Simulation summary

Within HSE06-D3(BJ)//r²SCAN+rVV10, gaseous GaF(CH3)2 (remark: only r2SCAN+rVV10 has a lab check's verdict) is found to have an E(dimer) − 2E(monomer), per dimer of -1.61 eV. gaseous AlCl3 was studied in ωB97M-V//r²SCAN+rVV10 (remark: only r2SCAN+rVV10 has a lab check's verdict), where its E(dimer) − 2E(monomer), per dimer equals -1.37 eV. gaseous In(CH3)3 was studied in RPBE//r²SCAN+rVV10 (remark: only r2SCAN+rVV10 has a lab check's verdict), where its E(dimer) − 2E(monomer), per dimer equals 0.20 eV.